Computed values

| Formula | Space group | Case | Method | Result |
|---|---|---|---|---|
| HfPd6Ag | P4/mmm | - | PBEsol+DMFT | largest long-lived d-shell local moment in the paramagnetic state 0.039 Bohr magnetons; largest instantaneous d-shell moment m_inst 0.596 Bohr magnetons |
| Ru2GeSn | P4/mmm | - | PBEsol+DMFT | largest long-lived d-shell local moment in the paramagnetic state 0.000 Bohr magnetons; largest instantaneous d-shell moment m_inst 1.441 Bohr magnetons |
| NbTa₇ | I4/mmm, No. 139 | - | PBEsol+DMFT | largest long-lived d-shell local moment in the paramagnetic state 0.109 Bohr magnetons; largest instantaneous d-shell moment m_inst 1.732 Bohr magnetons |
| NNiSiSr(100) surface | P4/nmm, No. 129 | 3.7 Å thick film | PBEsol+DMFT | largest long-lived d-shell local moment in the paramagnetic state 0.000 Bohr magnetons; largest instantaneous d-shell moment m_inst 0.620 Bohr magnetons; m*/m_band 1.004 |
| Nb₂O₈RuW | Cmmm, No. 65 | - | PBEsol+DMFT | largest long-lived d-shell local moment in the paramagnetic state 0.116 Bohr magnetons; largest instantaneous d-shell moment m_inst 1.417 Bohr magnetons; m*/m_band 1.068 |
| ZrFe3B2 | P6/mmm | S substituting for B, 1 in 12 | PBEsol+DMFT | largest long-lived d-shell local moment in the paramagnetic state 0.522 Bohr magnetons; largest instantaneous d-shell moment m_inst 1.795 Bohr magnetons |
| Ti2TaNbTe2 | P4mm | - | PBEsol+DMFT | largest long-lived d-shell local moment in the paramagnetic state 0.140 Bohr magnetons; largest instantaneous d-shell moment m_inst 1.741 Bohr magnetons; m*/m_band 1.131 |
| B11 AuTi | - | - | PBEsol+DMFT | largest long-lived d-shell local moment in the paramagnetic state 0.091 Bohr magnetons; largest instantaneous d-shell moment m_inst 1.657 Bohr magnetons; m*/m_band 1.157 |
| AlMnRuTi | F-43m, No. 216 | Zn on the Mn site (Zn_Mn), 1-in-8 replacement | PBEsol+DMFT | largest long-lived d-shell local moment in the paramagnetic state 2.839 Bohr magnetons; largest instantaneous d-shell moment m_inst 3.152 Bohr magnetons |
| Cu₅Ni(10-10) surface | P-3m1, No. 164 | 6.5 Å thick film | PBEsol+DMFT | largest long-lived d-shell local moment in the paramagnetic state 0.357 Bohr magnetons; largest instantaneous d-shell moment m_inst 0.999 Bohr magnetons; m*/m_band 1.687 |
| L12 CrPt₃ | Pm-3m, No. 221 | In on the Cr site (In_Cr), 1-in-8 replacement | PBEsol+DMFT | largest long-lived d-shell local moment in the paramagnetic state 3.634 Bohr magnetons; largest instantaneous d-shell moment m_inst 3.854 Bohr magnetons |
| Co₂Pt(001) surface | I4₁/amd, No. 141 | 11.0 Å thick film | PBEsol+DMFT | largest long-lived d-shell local moment in the paramagnetic state 1.580 Bohr magnetons; largest instantaneous d-shell moment m_inst 1.890 Bohr magnetons; m*/m_band 3.417 |
| Y2IrNiB2N2 | P-4m2 | neutral Y interstitial, 32-atom cell | PBEsol+DMFT | largest long-lived d-shell local moment in the paramagnetic state 0.000 Bohr magnetons; largest instantaneous d-shell moment m_inst 1.048 Bohr magnetons |
| rhombohedral bismuth iron oxide | R3c, No. 161 | As on the Fe site (As_Fe), 1-in-8 replacement | PBEsol+DMFT | largest long-lived d-shell local moment in the paramagnetic state 4.706 Bohr magnetons; largest instantaneous d-shell moment m_inst 4.733 Bohr magnetons |
| Fe2Ni3Cu | P4/mmm | (110) surface, 5.3 Å film | PBEsol+DMFT | largest long-lived d-shell local moment in the paramagnetic state 2.722 Bohr magnetons; largest instantaneous d-shell moment m_inst 2.871 Bohr magnetons |
| Mn₂O₈SnSr₂ | C2/m, No. 12 | - | PBEsol+DMFT | largest long-lived d-shell local moment in the paramagnetic state 2.960 Bohr magnetons; largest instantaneous d-shell moment m_inst 3.155 Bohr magnetons |